First-principles data

formula & space group & system & theory & remark & result \\
\hline
bare Mo(110) surface & - & band of the bend of SiH bonded to four Mo (2 modes per cell) at the reacting site after the step SiH2* → SiH* + H* (earlier: SiH4 dissociates at its bond to H, then the fragment gives H to the face), A_cell = 1.1 nm² & r2SCAN+rVV10 & such values missed their lab check in r2SCAN+rVV10; the product may have lower forms & harmonic vibrational frequency of the band's lowest mode 462 cm^-1; position of the band's highest-lying mode in the harmonic approximation 476 cm^-1 \\
first intermediate in the aqueous cleavage of the Si-O bond of Si(OH)3-OGe(OH)3 (a cluster model of SiGe's oxide) by HF with HCl & - & 3 further explicit waters, etchant at 1 mol/L, its parts already together, associative path; at this point: adduct & B3LYP-D4/C-PCM & - & Si–O(leaving group) distance 1.726 Å; d(Si–F) of the new bond 1.731 Å; ∠(new ligand–central atom–leaving group) 177 degrees \\
α-quartz germania & - & boron at the germanium position, charge -1, C2 symmetry, local vibrational mode: the highest of 4, in a phonon gap & RPBE at r2SCAN's lattice & its lab check passed, but had no case like this & harmonic vibrational wavenumber 768 cm^-1 \\
Zr(NMe2)4 adsorbed on β-Si3N4(0001) with 6.0 OH and 6.0 NH per nm² & - & coverage 0.67 per nm², reacted: ZrC8H25N4 (with H from the surface, on O) & rev-vdW-DF2//r2SCAN+rVV10 & not checked against measurements; the surface is metastable, as it has a lower form; other products may be lower & reactive adsorption energy relative to the gas-phase molecule (negative = exothermic) -1.88 eV \\
zincblende indium(III) phosphide & - & copper at the indium position, spin state with total moment 1 μB for defect charge -1 and 0 μB for defect charge -2 & DFT (r2SCAN) & - & mass-weighted lattice relaxation ΔQ between the -1 and -2 charge states 1.84 amu^½ Å; largest single-atom relaxation between charge states -1 and -2 0.06 Å \\
pristine Cu(111) & - & O atom (bonded to C and Sn, and to 2 Cu of the surface) of intact adsorbed Sn(OMe)4, adsorbed at an areal density of 1.14/nm² & r2SCAN+rVV10 & partly dissociated, with a bond stretched by over 18% & bond distance R(O–C) 1.43 Å; bond distance R(O–Sn) 2.33 Å; min. O-Cu bond length (to surface) 2.08 Å; longest O–Cu(surf) bond length 2.16 Å; height above the topmost non-hydrogen atom of the adsorbate-free surface 1.8 Å \\
cubic AlSb (aluminum antimonide) & F-43m, No. 216 & Si_Sb substitutional defect at a 30° Shockley partial with Al core, Burgers vector 1/6⟨112⟩, line along ⟨110⟩, glide plane (111), core structure: glide set, with its core atoms paired along the line, one defect per 17.5 Å of line & DFT (r2SCAN) & - & distance between silicon and its closest atom in the bulk, charge -1 2.46 Å; Löwdin charge of Si in the bulk, charge state -1 -0.36 e \\
pristine Ni(111) & - & O atom (in C6H5CoO; bonded to C, and to Ni of the surface) of the adsorbed product of the step CoCp(CO)2 → Co(C5H5)(CO)* + CO*, adsorbed at an areal density of 1.20/nm² & r2SCAN on r2SCAN+rVV10 geometries & the product may have lower forms & Bader effective charge of oxygen in the ground state -1.14 e; final-state Bader charge of O, including the core-hole charge -0.76 e; Bader electrons gained by the adsorbate upon core-hole creation (overestimates the charge transfer) 0.86 \\
monoclinic hafnia & P21/c, No. 14 & complex formed by tantalum at the hafnium position and yttrium at the hafnium position, charge -1, spin 1/2, about C1 symmetry, nucleus: Y with 7 O at 2.17 to 2.36 Å, part of the defect, 3.31 Å from the atom with the most spin & hybrid DFT (HSE06) & hardly checked against measurements for such a metal; the isotropic part lacks core polarization & smallest-magnitude principal value of the ⁸⁹Y hyperfine tensor -1.04 MHz; ⁸⁹Y hyperfine A-tensor eigenvalue of second-largest magnitude -1.16 MHz; ⁸⁹Y hyperfine A-tensor eigenvalue of largest magnitude -1.54 MHz \\
H/Si(100)-(2×1) (1 H on each dimer atom) & - & ordered monolayer of the alkene C9H10 (Si-H* + R-CH=CH2 → Si-CH2CH2R*, R = benzyl), coverage 3.38 molecules nm⁻², 2 per surface cell & rev-vdW-DF2 & - & avg. no. of bonds to substrate 1 per molecule; mean bond length between adsorbate C and surface Si 1.91 Å \\
monoclinic zirconium dioxide & P21/c, No. 14 & complex formed by lanthanum at the zirconium position and hydrogen at an interstitial site, charge -1, spin 1/2, about C1 symmetry, nucleus: Zr with 7 O at 2.14 to 2.23 Å and 1 H at 2.37 Å, with the most spin & PBEsol on HSE06 geometries & not checked against measurements; this charge is never the stable one & quadrupolar coupling constant of ⁹¹Zr -19.8 MHz \\
cubic HfC (hafnium monocarbide) & Fm-3m, No. 225 & vacancy-mediated migration of germanium, Hf-site substitutional–vacancy pair, vacancy also on the Hf site & RPBE on r2SCAN geometries & the same calculation in r2SCAN missed its lab check & diffusion activation energy at constant vacancy concentration 2.97 eV \\